DFT results

Task: estimate the harmonic transition-state theory on optB88-vdW//rev-vdW-DF2 result for dissociation of adsorbed NCCN into 2 adsorbed CN on Mo(321) (remark: the same calculation in rev-vdW-DF2 missed its lab check on barriers).
Answer: log10 of the forward rate constant in s⁻¹ (200 °C) 12.8, log10 of the forward rate constant in s⁻¹ (300 °C) 12.9, log10 of the forward rate constant in s⁻¹ (400 °C) 12.9 and log10 of the backward rate constant in s⁻¹ (300 °C, per site at unit coverages) -0.1

Q: What does DFT-r2SCAN give for In4PbBi3 in I4/mcm, tetragonal (cell and coordinates from the r²SCAN meta-GGA) (remark: without dispersion, so weakly bound layers or chains may lie too far apart)?
A: The ballistic conductance per area (across the (001) plane) is 0.181 ×10¹⁵ S/m², the ballistic conductance per area (across the (100) plane) is 0.387 ×10¹⁵ S/m², the ballistic conductance per area (across the (110) plane) is 0.364 ×10¹⁵ S/m², the ballistic conductance per area (across the (101) plane) is 0.344 ×10¹⁵ S/m² and the ballistic conductance per area (across the (111) plane) is 0.345 ×10¹⁵ S/m².

Q: What does DFT-HSE06 give for interstitial-type H defect near the boundary of non-crystalline ZrO2 on non-crystalline Al2O3 (0.6 Å inside a-Al2O3 from interface 1, coordinated by 1 O (q = +1) or 2 Zr (q = -1)) (remark: one site in one model; this method missed its lab check)?
A: The effective correlation energy U (charge 0) is -3.24 eV.

Task: estimate the harmonic transition-state theory on r2SCAN+rVV10//rev-vdW-DF2 result for the surface dissociation step CH3CHCH* + * → CH3CCH* + H* on Co/Si-terminated CoSi(100) (remark: the same calculation in rev-vdW-DF2 missed its lab check on barriers; a much lower path may exist; the slab's lower magnetic state isn't used).
Answer: log10 of the forward rate constant in s⁻¹ (200 °C) 0.7, log10 of the forward rate constant in s⁻¹ (300 °C) 2.9, log10 of the forward rate constant in s⁻¹ (400 °C) 4.4 and log10 of the backward rate constant in s⁻¹ (300 °C, per site at unit coverages) 8.9

Q: What does r2SCAN+rVV10 give for SO2 adsorbed on Ru(0001), with a quarter layer of O in hcp hollows (2×2) (coverage 0.99 per nm², intact) (remark: not checked against measurements)?
A: The adsorption energy (negative if bound) is -2.09 eV.

Q: What does DFT-r2SCAN give for Al on Hf's site in a stack of amorphous HfO2 between TiN(001) electrodes with 5.2 more O per nm² (3.1 Å from the electrode's outer plane at interface 1, in the amorphous HfO2, at a site bonded to 1 N + 7 O, 8.6×10¹³ per cm²) (remark: one site in one model; the defect moves or rebonds away from this site)?
A: The number of Bader electrons that the electrode gains from the defect is -0.27, the length of the Al atom's shortest bond, to O is 1.76 Å and the Bader charge of the Al atom is 2.60 e.

Q: What does optB88-vdW//rev-vdW-DF2 give for the surface dissociation step AlH2Cl* + * → AlH2* + Cl* on Al/Rh-terminated RhAl(110) (remark: the same calculation in rev-vdW-DF2 missed its lab check)?
A: The activation barrier from the adsorbed reactant is 0.57 eV and the energy of the transition state relative to the gas-phase reactant is -2.37 eV.

Task: estimate the DFT-r2SCAN result for an O atom (bonded to 3 Ga at 1.87 to 1.89 Å) in amorphous In-Ga-Zn oxide (In:Ga:Zn = 3:1:2) (defect-free, quenched sample 7) (remark: such values missed their lab check; a learned potential made the glass).
Answer: quadrupole coupling C_Q of ¹⁷O 5.31 MHz and field-gradient asymmetry η 0.18

Q: What does one-shot HSE06 on r2SCAN+rVV10 orbitals and geometries give for a freestanding (101)-oriented tetragonal HfO2 (P42/nmc) thin film with a thickness of 6 cation layers (indexed on a 3.6 × 3.6 × 5.2 Å cell, bare, doped with 1 N for O and 1 F for O per 45 Å² cell, dopants in the outermost cation layer) (remark: the same calculation in r2SCAN+rVV10 missed its lab check; the doped film is only metastable; the doped film is only metastable with the dopants in the middle)?
A: The segregation energy from the film's middle (negative if favorable) is -1.003 eV per N.

Q: What does a collision-limit estimate on CCSD(T)//PBE0-D3(BJ) give for the gas-phase reaction Si(SiH3)(NMe2)3 → Si(SiH3)(NMe2)2 + NMe2 (remark: not checked against measurements)?
A: The log10 of an upper bound on the high-pressure rate constant in s⁻¹ (200 °C) is -22.7, the log10 of an upper bound on the high-pressure rate constant in s⁻¹ (300 °C) is -15.2 and the log10 of an upper bound on the high-pressure rate constant in s⁻¹ (400 °C) is -9.9.

Q: What does r2SCAN+rVV10 give for the reaction SiMe3(NMe2) → SiMe3* + NMe2* (dissociative adsorption) on adsorbate-free Rh(111) (cell cross-section 0.99 nm² parallel to the surface) (remark: not checked against measurements; r2SCAN+rVV10's magnetism here may be an artefact)?
A: The adsorption energy before reaction (negative if bound) is -1.53 eV and the reaction energy (from the separated reactants to the product) is -1.86 eV.

Task: estimate the transition-state theory on HSE06-D3(BJ)//r2SCAN+rVV10 (no better than guessing on published processes) result for the initial uptake of MoCl5 after the inhibitor butylphosphonic acid (100 Pa; a layer with a one-molecule gap in each cell wherever it stays) on natively oxidized Cu (modeled by Cu2O(100), 5.6 μ-OH/nm²) vs amorphous SiO2 (4.1 OH/nm²) (under 10 Pa of precursor) (remark: r2SCAN+rVV10 missed its lab check on sticking probabilities; first steps on ideal surfaces, not a film's selectivity; one patch of a glass that a learned potential made; the slab has a lower form; this approach missed its lab check on selectivity; uptake on oxidised Cu is rough).
Answer: log10 of the uptake rate on oxidised Cu over that on SiO2 (250 °C) -8.5, log10 of the uptake rate on oxidised Cu over that on SiO2 (400 °C) -6.8 and log10 of the uptake rate on oxidised Cu over that on SiO2 (550 °C) -5.6

Task: estimate the scalar-relativistic ωB97M-V result for a free pair of neutral chlorine and gold atoms (head-on approach along the lowest potential curve found, at the stated c.m. energy) (remark: not checked against measurements).
Answer: distance of closest approach (at 1 eV) 1.744 Å, distance of closest approach (at 3 eV) 1.674 Å, distance of closest approach (at 10 eV) 1.527 Å, distance of closest approach (at 30 eV) 1.327 Å, distance of closest approach (at 100 eV) 1.070 Å and distance of closest approach (at 300 eV) 0.843 Å

Q: What does a collision-limit estimate on CCSD(T)//PBE0-D3(BJ) give for the gas-phase reaction ScCl2I → ScCl2 + I (remark: not checked against measurements)?
A: The log10 of an upper bound on the high-pressure rate constant in s⁻¹ (200 °C) is -23.0, the log10 of an upper bound on the high-pressure rate constant in s⁻¹ (300 °C) is -16.1 and the log10 of an upper bound on the high-pressure rate constant in s⁻¹ (400 °C) is -11.3.

Task: estimate the LAK on r2SCAN geometries result for a Zn atom (bonded to 5 O; 2.73 Å from the defect) at an O vacancy holding one H (charge +1; as H on metal; the missing O was bonded to 1 In and 2 Ga; nearest metals Ga at 1.9 Å, Ga at 2.1 Å, In at 2.3 Å, Zn at 2.8 Å and Zn at 3.1 Å) in amorphous InGaZnO4 (remark: such values missed their lab check; a learned potential made the glass; includes a lasting rearrangement of the glass).
Answer: quadrupole coupling C_Q of ⁶⁷Zn 13.9 MHz

Task: estimate the ωB97M-V//PBE0-D3(BJ) in PySCF result for the gas-phase reaction CO → C + O (remark: not checked against measurements).
Answer: reaction enthalpy at 298 K 1078.3 kJ/mol

Q: What does r2SCAN on HSE06 geometries give for an Al-on-Si substitution in 4H-SiC in P63mc, hexagonal (4H polytype, charge 0, spin 1/2, on the hexagonal site of Si, about C1 symmetry, nucleus: C with 4 Si at 1.88 to 1.90 Å, 3.01 Å from the atom with the most spin) (remark: the cell is far too small for this state; sensitive to the k-mesh; rough, as it's sensitive to the k-mesh; in a test radical the isotropic part was over 25% off the all-electron value)?
A: The isotropic ¹³C hyperfine coupling a is 6.70 MHz and the axial ¹³C hyperfine coupling b (A∥ = a + 2b) is 4.98 MHz.

Task: estimate the ωB97X-D3(BJ) result for gaseous RuOF⁺ (singlet, cation of: fluorooxoruthenium).
Answer: zero-point energy 0.136 eV

Task: estimate the RPBE on r2SCAN geometries result for Li dissolved in TaSi2 in P6222, hexagonal (chemical-potential range limited by precipitation of the pure elements or by vacancies forming spontaneously, without other compounds as competing phases) (remark: not checked against measurements).
Answer: equilibrium activation energy of diffusion as an interstitial, from its most stable site (Ta-rich) 3.81 eV and equilibrium activation energy of diffusion as an interstitial, from its most stable site (Si-rich) 3.21 eV

Q: What does optB88-vdW//r2SCAN+rVV10 give for the reaction Hf(NMe2)4 → C8H23HfN4* + H* (by C-H scission, on the surface's metal atoms; Hf(NMe2)4 = tetrakis(dimethylamido)hafnium) at a full inhibitor layer of 3-hexyne (bound by hexyne → C6H9* + ½ H2; 2.8 per nm²) on pristine (100) surface of TiN (cell footprint 1.78 nm²) (remark: not checked against measurements; from a constrained structure, not a true saddle)?
A: The transition-state energy (relative to the separated reactants) is 0.67 eV and the shift of the transition-state energy by the inhibitor (inhibited less uninhibited surface, each at its best site) is 2.45 eV.

Q: What does CCSD(T)//ωB97X-D3(BJ) give for the process e⁻ + Rh(O2CH)2 → Rh(O2CH) + O2CH⁻ (dissociative attachment, gas phase) (remark: not checked against measurements)?
A: The thermochemical threshold energy at 0 K is 0.65 eV.

Q: What does harmonic transition-state theory on RPBE//rev-vdW-DF2 give for CH2NH2_ads → CHNH2_ads + H_ads on silicon-terminated NbSi2(10-12) (remark: the surface itself rearranges)?
A: The log10 of the forward rate constant in s⁻¹ (200 °C) is 1.3, the log10 of the forward rate constant in s⁻¹ (300 °C) is 3.3, the log10 of the forward rate constant in s⁻¹ (400 °C) is 4.8 and the log10 of the backward rate constant in s⁻¹ (300 °C, per site at unit coverages) is 5.7.

Q: What does scalar-relativistic CCSD(T) give for a free pair of neutral carbon and yttrium atoms (lowest electronic state obtained, classical binary collision, repulsive part of the potential only, energy in the centre-of-mass frame) (remark: not checked against measurements)?
A: The momentum-transfer cross section (at 100 eV) is 2.49 Å², the momentum-transfer cross section (at 300 eV) is 1.45 Å², the momentum-transfer cross section (at 1000 eV) is 0.663 Å² and the momentum-transfer cross section (at 3000 eV) is 0.285 Å².

Q: What does rev-vdW-DF2 give for the elementary step SiHCl3* → SiHCl2* + Cl* on NiSi(111) (Ni/Si termination, Si precoverage 2.6 nm⁻²) (1.16 nm² of surface per periodic cell) (remark: this method missed its lab check on clean surfaces' barriers; the clean surface was searched harder than the layer)?
A: The energy of the transition state less that on the clean surface, both relative to the gas is 0.48 eV.